DFT results

| compound | symmetry | case | functional | remark | result |
|---|---|---|---|---|---|
| epsilon-FeSi (001) surface | No. 198 | slab thickness = 8.8 Å | PBEsol | doubtful | E<sub>surf</sub> 2.75 J/m^2 |
| Si<sub>2</sub>GeN<sub>4</sub> | No. 74 | - | PBE+D2 | doubtful: it includes the strain energy of another functional's geometry | formation energy from the elements -0.71 eV atom⁻¹ |
| BiSb3 | R3m | (11-20) surface, 4.4 Å film | PBE+D3 | - | DOS within ~0.2 eV of E<sub>F</sub> 0.243 states/eV per atom |
| NiCoHfSi<sub>2</sub> (100) surface | No. 119 | slab thickness = 7.4 Å | WC | - | DOS within ~0.2 eV of E<sub>F</sub> 0.750 states/eV per atom |
| RbF | - | film, in (001) orientation,, ≈11 Å thick, Rb → Ag substitution at the outermost Rb sites | r2SCAN | - | IP 6.61 eV |
| FeSi-type OsSi | - | neutral Os-site vacancy (V<sub>Os</sub>), 32-atom host supercell | PBEsol | - | average outward movement of the atoms coordinating the defect site -0.183 angstrom; maximum change in position of a host atom 0.198 angstrom |
| BiSbSeTe2 | P-1 | neutral Sb vacancy, 30-atom cell, from the pure elements | MACE-MPA-0+D3(BJ) (machine-learned potential) | - | energy of formation 1.36 eV |
| Al<sub>2</sub>PtRh (110) surface | No. 123 | slab thickness = 11.0 Å | LDA | - | DOS within ~0.2 eV of E<sub>F</sub> 0.348 states/eV per atom |